With r2SCAN+rVV10, we obtain for orthorhombic Cs4F2Se (Cmcm) a formation energy per atom of -2.2 eV atom⁻¹.
Calculations on rhombohedral HKRb (R-3m) with r2SCAN+rVV10 yield a formation energy per atom of -0.1 eV atom⁻¹.
Calculations on Y8AsTe4S3 (R-3m) with r2SCAN+rVV10 yield a formation energy per atom of -1.9 eV atom⁻¹.
With r²SCAN, we obtain for orthorhombic Be3N4W (Pmn21) a formation energy per atom of -1.0 eV atom⁻¹.
Calculations on triclinic Na2Ni(C5O5)2·6H2O (P-1) with r2SCAN+U+rVV10 yield a formation energy per atom of -1.0 eV atom⁻¹.
Calculations on monoclinic Ge3NiY3 (C2/m) with r²SCAN yield a formation energy per atom of -0.9 eV atom⁻¹.
With r²SCAN, we obtain for trigonal Al12Cu7Sr2 (P-3) a formation energy per atom of -0.2 eV atom⁻¹.
With r²SCAN, we obtain for orthorhombic Al6NiRu5 (Immm) a formation energy per atom of -0.7 eV atom⁻¹.
Calculations on rhombohedral CuRb5Sb2 (R-3m) with r2SCAN+rVV10 yield a formation energy per atom of -0.5 eV atom⁻¹.
With r²SCAN, we obtain for orthorhombic B7VY3 (Cmcm) a formation energy per atom of -0.7 eV atom⁻¹.
Calculations on tetragonal ClSe2Tl5 (P4/ncc) with r2SCAN+rVV10 yield a formation energy per atom of -0.6 eV atom⁻¹. In the lab, ClSe2Tl5 (phase not stated) shows a formation enthalpy of -421.6 kJ/mol (298 K, EMF).
Calculations on LaRh5SnP2 (P4/mmm) with r²SCAN yield a formation energy per atom of -0.9 eV atom⁻¹.
With r²SCAN, we obtain for tetragonal CaCoGe2Ni (I-4m2) a formation energy per atom of -0.5 eV atom⁻¹.
With r²SCAN, we obtain for orthorhombic CeH4Tc (Ama2) a formation energy per atom of -0.5 eV atom⁻¹.
Calculations on Ba2SrCa7 (Cmmm) with r²SCAN yield a formation energy per atom of 0.1 eV atom⁻¹.
With r2SCAN+rVV10, we obtain for hexagonal As3Ba2Sr3 (P63/mcm) a formation energy per atom of -1.3 eV atom⁻¹.